First-principles data

Crystal, Symmetry, Theory, Mean distance from the Hf site to its 4 nearest neighbours [Å]
Sn3HfS4Te4, #5, PBEsol, 2.498
HfSi4C4Sn, #8, PBEsol, 2.588
HfLi2Na2S2O2, #12, HSE06, 2.152